Task: estimate the r²SCAN+rVV10 result for a film of cubic Pt(111) on orthorhombic Si$_{2}$CN$_{4}$(100).
Answer: shortest interfacial contact distance 2.03 angstrom and interfacial dipole energy 0.23 eV

Q: What does r²SCAN+rVV10 give for I4/mmm Pt2Si(101) on Pnma GeS(100)?
A: The shortest interfacial contact distance is 2.41 angstrom and the interfacial dipole energy is 0.55 eV.

Task: estimate the r²SCAN+rVV10 result for a film of cubic Ag(111) on rhombohedral YOF(0001).
Answer: shortest interfacial contact distance 2.69 angstrom and interfacial dipole energy 0.59 eV

Q: What does r²SCAN+rVV10 give for a film of cubic CuS$_{2}$(100) on monoclinic BiSe$_{2}$(100)?
A: The shortest interfacial contact distance is 2.44 angstrom and the interfacial dipole energy is -0.34 eV.

Q: What does r²SCAN+rVV10 give for a film of orthorhombic Nb$_{2}$B$_{3}$(010) on cubic Cu$_{2}$O(111)?
A: The shortest interfacial contact distance is 2.06 angstrom and the interfacial dipole energy is -0.41 eV.

Task: estimate the r²SCAN+rVV10 result for a film of cubic Au(100) on rhombohedral NaN$_{3}$(01-12).
Answer: shortest interfacial contact distance 2.56 angstrom and interfacial dipole energy 0.99 eV

Task: estimate the r²SCAN+rVV10 result for a film of cubic ZrW$_{2}$(100) on cubic Si(100).
Answer: shortest interfacial contact distance 2.48 angstrom and interfacial dipole energy -0.29 eV

Task: estimate the r²SCAN+rVV10 result for a film of hexagonal ZrB$_{2}$(11-20) on trigonal Cs$_{2}$PtC$_{2}$(10-10).
Answer: shortest interfacial contact distance 2.63 angstrom and interfacial dipole energy 3.78 eV

Q: What does r²SCAN+rVV10 give for a film of cubic HfMo$_{2}$(111) on cubic Li$_{3}$Sb(111)?
A: The shortest interfacial contact distance is 2.71 angstrom and the interfacial dipole energy is 2.15 eV.

Task: estimate the r²SCAN+rVV10 result for a film of rhombohedral Bi$_{4}$Se$_{3}$(0001) on rhombohedral RbNdO$_{2}$(0001).
Answer: shortest interfacial contact distance 3.52 angstrom and interfacial dipole energy 2.97 eV

Task: estimate the r²SCAN+rVV10 result for a film of orthorhombic TaNi$_{3}$(010) on tetragonal FeGa$_{3}$(001).
Answer: shortest interfacial contact distance 2.29 angstrom and interfacial dipole energy -0.14 eV

Task: estimate the r²SCAN+rVV10 result for a film of cubic LaCd(110) on cubic BeTe(110).
Answer: shortest interfacial contact distance 2.93 angstrom and interfacial dipole energy -0.74 eV